At the r2SCAN+SOC level, Ca3STe2 (No. 194) shows an energy of formation of -2.00 eV per atom.
At the DFT-PBEsol level, Y2Mn2ReNiSi4 (No. 82) (remark: doubtful) shows an energy of formation of -0.68 eV per atom.
At the DFT (LDA) level, MoRuGe4 (No. 11) (remark: doubtful: it includes the strain energy of another functional's geometry) shows an energy of formation of -0.16 eV per atom.
According to vdW-DF3-opt1, SrPtCuGa2 (P4/nmm) has an energy of formation of -0.62 eV per atom.